{"formula": "hydroxylated α-cristobalite SiO₂(101) (single silanols, 4.9 OH/nm²)", "case": "surface O atom (bonded to Si, and to W of the adsorbate; level with the adsorbate-free surface's top heavy atom) beside the adsorbed product of the step O-WF5* + N2H4 → O-WF4(NHNH2)* + HF (earlier: WF6 binds at O-H and loses F as HF), adsorbed at a surface density of 0.61 × 10¹⁴ per cm²", "xc": "r2SCAN ΔSCF on r2SCAN+rVV10 geometries", "remark": "its lab check passed, but had no case like this; the product may have lower forms", "core-level O 1s binding energy (from the vacuum level of the adsorbate-free surface, calibrated to one measured line) [eV]": 537.81, "core-level O 1s binding-energy shift (relative to the substrate's own line) [eV]": -0.16, "initial-state part of the O 1s shift (relative to the substrate's own line) [eV]": 0.56, "final-state (screening) part of the O 1s shift (relative to the substrate's own line) [eV]": -0.72}